Simulation summary

Sn$_2$CGe in R3m, No. 160, (11-20) facet, 7.8 Å thick film by DFT-PBEsol → ionization energy 4.29 eV
Ta$_2$PdS$_6$ in C2/m, No. 12, two-dimensional crystal, 2 monolayers by PBE+D3(BJ) → energy of cleavage 0.54 J m-2
Li2Fe2CS in P4mm, As substituting for C, 1 in 4 by RPBE (remark: doubtful) → density of electronic states g(E) within roughly 0.4 eV on either side of the Fermi level 0.432 states/eV per atom
Ge$_3$Sn in P-4m2, No. 115, aluminum incorporated on the germanium sublattice (AlGe) (next to 4 Ge), with 16.7% aluminum by WC → density of electronic states g(E) within roughly 0.4 eV on either side of the Fermi level 0.341 states/eV per atom